Computed values

r2SCAN+rVV10 run on amorphous-phase InGaZnO₄, reaction Ga-O + H2 → Ga-H + H-O of one molecule with one Ga-O bond, at one 2.13 Å bond picked for a low transition state, with the attacked Ga bonded to 5 O, and the leaving O to 2 Zn, 1 In and 1 Ga at angles of 93°, 121° and 129° to the bond, before the molecule comes (remark: a learned potential made the glass) finished: Bader charge of the attacked Ga = 1.94 e, Bader charge of the leaving O = -1.26 e